Computed values

| formula | space group | system | method | theoretical band gap [eV] |
|---|---|---|---|---|
| Li4AuNI2 | No. 71 | - | HSE06 | 2.08 |
| Cs5AuO2Se | No. 123 | - | LDA | 1.34 |
| Mg4Cu3Ga | No. 123 | - | r2SCAN | 0.00 |
| TaNiAs | P63/mmc | - | HSE06 | 0.00 |
| BaSrIrNiO6 | F-43m | - | HSE06 | 1.72 |
| BaSr3Mg2As4 | No. 8 | - | HSE06 | 1.69 |
| CaAg2Ge2 | I4/mmm | +2% uniaxial strain along [110] | HSE06 | 0.00 |
| Li3PTeSe3 | Cm | +0.75% biaxial strain in the (100) plane | BLYP | 1.37 |